{"compound": "RuSi", "space_group": "Pm-3m", "system": "Os dissolved, chemical potentials bounded by the elemental phases or spontaneous vacancy formation, competing compounds not considered", "method": "optB86b-vdW on r²SCAN geometries", "remark": "the same calculation in r2SCAN missed its lab check; may not be converged with the cell's size; this route is in doubt", "Ru-rich equilibrium activation enthalpy of diffusion via V_Si, with its most stable site as the zero of energy [eV]": 4.46, "activation energy for Si-vacancy-mediated diffusion at equilibrium under Si-rich conditions, referenced to the most stable site [eV]": 6.26}
{"compound": "ZrSi2", "space_group": "Cmcm", "system": "Bi dissolved, chemical potentials bounded by the elemental phases or spontaneous vacancy formation, competing compounds not considered", "method": "optB86b-vdW on r²SCAN geometries", "remark": "the same calculation in r2SCAN missed its lab check", "Zr-rich equilibrium activation enthalpy of diffusion via V_Si, with its most stable site as the zero of energy [eV]": 0.54, "activation energy for Si-vacancy-mediated diffusion at equilibrium under Si-rich conditions, referenced to the most stable site [eV]": 1.54}
{"compound": "CoSi2", "space_group": "Fm-3m", "system": "Cd dissolved, chemical potentials bounded by the elemental phases or spontaneous vacancy formation, competing compounds not considered", "method": "RPBE on r²SCAN geometries", "remark": "the same calculation in r2SCAN missed its lab check; this route is in doubt", "Co-rich equilibrium activation enthalpy of diffusion via V_Si, with its most stable site as the zero of energy [eV]": 2.15, "activation energy for Si-vacancy-mediated diffusion at equilibrium under Si-rich conditions, referenced to the most stable site [eV]": 2.77}
{"compound": "TiSi2", "space_group": "Cmcm", "system": "Mg dissolved, chemical potentials bounded by the elemental phases or spontaneous vacancy formation, competing compounds not considered", "method": "RPBE on r²SCAN geometries", "remark": "the same calculation in r2SCAN missed its lab check", "Ti-rich equilibrium activation enthalpy of diffusion via V_Si, with its most stable site as the zero of energy [eV]": 0.65, "activation energy for Si-vacancy-mediated diffusion at equilibrium under Si-rich conditions, referenced to the most stable site [eV]": 1.34}